| formula | space group | method | atomic volume [Å³/atom] |
|---|---|---|---|
| Ni3Si | P63/mmc | DFT (PBEsol) | 10 |